DFT results

r2SCAN+rVV10 gives La/P co-substituted Hf0.5Zr0.5O2 (monoclinic, P21/c) with cation fractions of 3.12% and 3.12%, respectively (fully relaxed, single Hf15Zr15LaPO64 SQS) a Bader charge of La (average) of 2.15 e, a Bader charge of Hf (average) of 2.72 e, a Bader charge of Zr (average) of 2.68 e, a Bader charge of P (average) of 3.85 e and a Bader charge of O (average) of -1.36 e.
transition-state theory on ωB97M-V//r2SCAN+rVV10 gives the reaction PH3(g) + Cl* → PH2* + HCl(g) (exchange with a surface group; the two bonds swap partners) at a surface Sn atom next to Ge on Ge(001)-2x1:Cl (2.56 nm² simulation cell) (remark: not checked against measurements) a base-10 logarithm of the per-site rate (s⁻¹, per free site) of barrier crossing from the gas at 1 Torr and 300 °C of -3.3, a base-10 logarithm of the per-site rate (s⁻¹, per free site) of barrier crossing from the gas at 1 Torr and 400 °C of -2.5 and a base-10 logarithm of the per-site rate (s⁻¹, per free site) of barrier crossing from the gas at 1 Torr and 500 °C of -1.8.
LAK on r2SCAN geometries gives crystalline InGaZnO4 (R3m) at a substitutional S doping level of 1.4×10²¹/cm³ (O-site fraction 2.78%) (Ga/Zn layer-ordered crystal, charge-neutral dopants repeated periodically, Ga_1Zn_3-coordinated Cs site, cell at the pristine-host r2SCAN lattice, spin-orbit omitted) (remark: not checked against measurements; another form is close in energy, and other methods may prefer it) a dopant scattering strength for electrons 1.51 eV from the band edge at scattering vector 0.73 Å⁻¹, as rms matrix element times cell volume of 22 eV Å³.
PBEsol ΔSCF on r2SCAN+rVV10 geometries gives an O atom (in CO; bonded to C, and to W of the surface) of the adsorbed product of the step Ni(CO)4 → Ni(CO)3* + CO* on clean W(110) (adsorption density 0.88 nm⁻²) (remark: not checked against measurements; the product may have lower forms) a BE(O 1s) + Φ(adsorbate-free surface) − BE(O 1s, O bonded to C in Ni(CO)4 gas) of -4.23 eV.
HSE06 ΔSCF on r2SCAN+rVV10 geometries predicts that a surface O atom (bonded to Ga and In, and to Ta of the adsorbate; 0.4 Å below the adsorbate-free surface's top heavy atom) beside the adsorbed product of the step O-H* + O-Ta(NtBu)(NEt2)2* → (O)2Ta(NtBu)(NEt2)* + HNEt2 (earlier: Ta(NtBu)(NEt2)3 binds at O-H and loses NEt2 as HNEt2) on a-InGaZnO4 functionalized with OH at 6.9 groups/nm² (adsorption density 0.86 nm⁻²) (remark: its lab check passed, but had no case like this; one small patch, and a learned potential made the glass; the surface is metastable, as it has a lower form; the product may have lower forms) has a binding energy E_b of the oxygen 1s level with respect to the vacuum level of the surface without adsorbates (calibrated to one measured line) of 535.12 eV and a ΔBE(O 1s) vs. the substrate peak of 0.58 eV.
r2SCAN+rVV10 on rescaled rev-vdW-DF2 geometries gives the NiSi(010) slab with one Ir atom substituted at the Si site 5.0 Å below its Ni/Si-terminated surface (b < a < c setting) (remark: the same calculation in rev-vdW-DF2 missed its lab check on pure metals) an E_sub (Ir replacing Si, solid Ir and Si as references) of 2.47 eV.
rev-vdW-DF2 predicts that atomic boron on Ru(10-10) (B coverage 1.4 atoms/nm², lowest-energy site) (remark: this method missed its lab check on pure metals) has a boron adsorption energy ΔE_ads referenced to BH3(g) − 3/2 H2(g) (negative values are exothermic) of -1.35 eV.
GGA-PBEsol gives the band of the symmetric C-H stretch of CH3 bonded to Si (the lower in wavenumber of 2 such; one mode per cell) at the reacting site after the step SiMe3Cl → SiMe3* + Cl* on bare monoclinic HfO2(-111) (1.3 nm² cell) (remark: such values missed their lab check in r2SCAN+rVV10; the product may have lower forms) a harmonic frequency of 2894 cm^-1.